Simulation summary

Q: What does r2SCAN+D3(BJ) give for the (110) gamma-copper iodide surface (film thickness 10.6 Å) (remark: doubtful: it includes the strain energy of another functional's geometry)?
A: The specific surface energy is 0.3 J m-2.

Q: What does LDA give for the (11-20) HgCdBeSe3 surface in P3m1 (film thickness 4.1 Å) (remark: doubtful: it includes the strain energy of another functional's geometry)?
A: The specific surface energy is 0.4 J m-2.